{"formula": "entrance-channel complex of the gas-phase RhCl(CO) + H2S → RhH(SH)Cl(CO) oxidative addition", "case": "spin multiplicity 3", "xc": "r2SCAN-D4//ωB97X-D3(BJ)", "remark": "not checked against measurements", "enthalpy at 298 K relative to the separated reactants [kJ/mol]": -76.2}
{"formula": "interstitial N2 molecule in amorphous In-Ga-Zn oxide (In:Ga:Zn = 5:1:3)", "case": "mean over sites beside voids", "xc": "DFT (r2SCAN)", "remark": "a learned potential made the glass; not checked against measurements; a lower hop is often missed; one hop doesn't show how mobile it is", "lowest single-hop barrier (charge 0, N2 moves to another place) [eV]": 1.40}
{"formula": "amorphous 3:2:1 indium-gallium-zinc oxide", "case": "O atom (bonded to 1 In and 2 Ga; 3.80 Å from the defect) at an O vacancy (charge 0; the missing O was bonded to 2 In, 1 Ga and 1 Zn; nearest metals In at 1.7 Å, Ga at 1.8 Å, Zn at 2.2 Å, In at 2.4 Å and In at 3.4 Å)", "xc": "LAK on r2SCAN geometries", "remark": "such values missed their lab check; a learned potential made the glass; the sign means little, as η is near 1", "quadrupole coupling C_Q of ¹⁷O [MHz]": 3.83}
{"formula": "amorphous Ga-Zn oxide (Ga:Zn = 1:1)", "case": "O atom (bonded to 1 Ga and 3 Zn; 2.87 Å from the defect) at an O vacancy holding one H (charge -1; as H on metal; the missing O was bonded to 2 Ga and 1 Zn; nearest metals Ga at 1.4 Å, Ga at 2.0 Å, Zn at 2.0 Å, Ga at 3.3 Å and Ga at 3.5 Å)", "xc": "LAK on r2SCAN geometries", "remark": "such values missed their lab check; a learned potential made the glass; metals trap two of the electrons; includes a lasting rearrangement of the glass", "quadrupole coupling C_Q of ¹⁷O [MHz]": -3.49}
{"formula": "4H-SiC(1-100)/SiO2 interface structure", "case": "interstitial C (charge +2; 1.6 Å into the amorphous SiO2 from the interface; nearest its centre are C at 0.0 Å, O at 1.1 Å and C at 1.3 Å) in a stack", "xc": "PBEsol on HSE06 geometries", "remark": "atoms' shifts narrowly missed their lab check; one small model of the interface; includes a wider rearrangement of the stack; atoms move off their sites", "initial-state O 1s binding-energy shift caused by the defect (mean over 2 atoms 2.9 Å from the defect's centre, the 2nd highest in value of 3 sorts there) [eV]": 0.79, "initial-state O 1s binding-energy shift caused by the defect (one atom 2.9 Å from the defect's centre, the highest in value of 3 sorts there) [eV]": 0.83, "initial-state Si 2p binding-energy shift caused by the defect (one atom 3.0 Å from the defect's centre) [eV]": 0.74, "initial-state O 1s binding-energy shift caused by the defect (one atom 3.2 Å from the defect's centre) [eV]": 0.64, "initial-state Si 2p binding-energy shift caused by the defect (one atom 3.3 Å from the defect's centre) [eV]": 1.09, "initial-state O 1s binding-energy shift caused by the defect (one atom 3.4 Å from the defect's centre) [eV]": 0.51}
{"formula": "clean copper (110) surface", "case": "ordered monolayer of the amine C18H39N (R-NH2 → RNH2*, R = octadecyl), molecules packed at 5.58 per nm², 1 to a cell", "xc": "optB88-vdW on rev-vdW-DF2 geometries", "remark": "not checked against measurements; a thicker slab binds a little more weakly", "reaction energy per molecule (from the uncoated surface and the gas, negative if favourable) [eV]": -2.78}
{"formula": "columbium carbide", "sg": "Fm-3m, cubic", "case": "point defect Sb_{C}", "xc": "DFT (r2SCAN)", "Bader charge of Sb [e]": -0.70, "magnetic moment of Sb [μB]": 0, "relaxation volume [Å³]": 20.4, "shortest Sb-Nb distance [Å]": 2.54, "shortest Sb-C distance [Å]": 3.19}
{"formula": "Mo-site W at the commensurate tetragonal MoSi2(110)/TiN(111) heterointerface, Ti-terminated on the TiN side", "case": "one solute per 0.71 nm² of interface, lattice-matched at 4:9 surface cells with a 0.1° twist, mismatch strain of 0.9% and 0.6% taken up by TiN", "xc": "DFT-PBEsol", "remark": "the same calculation in r2SCAN missed its lab check; an idealized interface, with no sites tried inside the TiN; the conductor would break within itself first", "Rice-Wang change in the work of separation per solute atom (negative if embrittling) (solute on the TiN fracture surface) [eV]": 4.19}